| formula | space group | expt. | method | formation energy per atom [eV/atom] |
|---|---|---|---|---|
| trigonal AlNbTi<sub>4</sub> | P3m1, trigonal | - | r²SCAN | -0.14 |
| MnFeSi5 | Cmmm | - | r²SCAN | -0.14 |
| Y4SbO4I | C2/m | - | r²SCAN | -3.08 |
| FePd2Au | P4/mmm | - | r²SCAN | -0.16 |
| GaSn3As5 | P1 | - | r2SCAN+rVV10 | -0.13 |
| orthorhombic Mn<sub>3</sub>Ni<sub>2</sub>O<sub>8</sub> | Pmn2<sub>1</sub>, orthorhombic | - | r²SCAN | -1.77 |
| hexagonal MnLiGe | P6<sub>3</sub>/mmc, hexagonal | - | r²SCAN | -0.30 |
| rhombohedral Ta<sub>4</sub>Ge | R-3m, rhombohedral | - | r²SCAN | 0.00 |
| tetragonal SnCuV<sub>2</sub> | P4mm, tetragonal | - | r²SCAN | 0.02 |
| MnOsIrSn | F-43m | - | r²SCAN | -0.07 |
| rhombohedral Zr<sub>2</sub>MnSrO<sub>6</sub> | R3, rhombohedral | - | r2SCAN+U | -3.33 |
| chalcopyrite CdSiAs<sub>2</sub> | - | formation enthalpy = -74.5 kJ/mol | r²SCAN | -0.20 |